First-principles data

According to a learned potential, on a structure that the potential relaxed and DFT didn't, RuWO6 in P2 has a volume by a learned potential, on a structure that it relaxed and DFT didn't of 12.05 Å³ per atom, a formation energy by a learned potential, on a structure that it relaxed and DFT didn't of -1.422 eV per atom and an energy above rivals by a learned potential, on a structure that it relaxed and DFT didn't of 97 meV per atom.
According to a learned potential, on a structure that the potential relaxed and DFT didn't, GeInLiNa in P-3m1 has a volume by a learned potential, on a structure that it relaxed and DFT didn't of 21.37 Å³ per atom, a formation energy by a learned potential, on a structure that it relaxed and DFT didn't of -0.227 eV per atom and an energy above rivals by a learned potential, on a structure that it relaxed and DFT didn't of 21 meV per atom.
According to a learned potential, on a structure that the potential relaxed and DFT didn't, NiPd6TeTi in I4/mmm has a volume by a learned potential, on a structure that it relaxed and DFT didn't of 15.23 Å³ per atom, a formation energy by a learned potential, on a structure that it relaxed and DFT didn't of -0.422 eV per atom and an energy above rivals by a learned potential, on a structure that it relaxed and DFT didn't of 29 meV per atom.
At the a learned potential, on a structure that the potential relaxed and DFT didn't level, Al4Be13Mn2 in P-6m2 shows a volume by a learned potential, on a structure that it relaxed and DFT didn't of 9.58 Å³ per atom, a formation energy by a learned potential, on a structure that it relaxed and DFT didn't of -0.091 eV per atom and an energy above rivals by a learned potential, on a structure that it relaxed and DFT didn't of 9 meV per atom.
At the a learned potential, on a structure that the potential relaxed and DFT didn't level, BBeH2O5Y in P21 shows a volume by a learned potential, on a structure that it relaxed and DFT didn't of 8.20 Å³ per atom, a formation energy by a learned potential, on a structure that it relaxed and DFT didn't of -2.686 eV per atom and an energy above rivals by a learned potential, on a structure that it relaxed and DFT didn't of 41 meV per atom.
According to a learned potential, on a structure that the potential relaxed and DFT didn't, CrSnTi4V2 in Pmmm has a volume by a learned potential, on a structure that it relaxed and DFT didn't of 16.06 Å³ per atom, a formation energy by a learned potential, on a structure that it relaxed and DFT didn't of -0.012 eV per atom and an energy above rivals by a learned potential, on a structure that it relaxed and DFT didn't of 166 meV per atom.
According to a learned potential, on a structure that the potential relaxed and DFT didn't, La3NbS5 in C2 has a volume by a learned potential, on a structure that it relaxed and DFT didn't of 24.12 Å³ per atom, a formation energy by a learned potential, on a structure that it relaxed and DFT didn't of -2.068 eV per atom and an energy above rivals by a learned potential, on a structure that it relaxed and DFT didn't of 168 meV per atom.
At the a learned potential, on a structure that the potential relaxed and DFT didn't level, B2C5LiN in Pnma shows a volume by a learned potential, on a structure that it relaxed and DFT didn't of 8.88 Å³ per atom.